CsK2RhO2 [I4/mmm, tetragonal], under biaxial strain of +3% in the (001) plane; HSE06; out-of-plane strain normal to (001) -2.060 %
TiW2Mn [P4/nmm, tetragonal], under biaxial strain of +2.4% in the (001) plane; r²SCAN; out-of-plane strain normal to (001) -1.764 %
Co3Pd5 [P4/mmm, tetragonal], under biaxial strain of +3% in the (001) plane; GGA-PBEsol; out-of-plane strain normal to (001) -3.740 %
UWN4 [P4/mmm, tetragonal], under biaxial strain of +1% in the (001) plane; r²SCAN; out-of-plane strain normal to (001) -0.472 %
BST50 [P4/mmm, tetragonal], under biaxial strain of -0.8% in the (001) plane; r²SCAN; out-of-plane strain normal to (001) 0.545 %
TaNbCo3Al3 [P4mm], +2% biaxial strain in the (001) plane; r²SCAN; out-of-plane strain normal to (001) -2.539 %
CeRu2As2 [I4/mmm], +1% biaxial strain in the (001) plane; GGA-PBEsol; out-of-plane strain normal to (001) -0.931 %
Sc2ZnSb4 [P-4m2, tetragonal], under biaxial strain of -0.8% in the (001) plane; r²SCAN; out-of-plane strain normal to (001) 1.075 %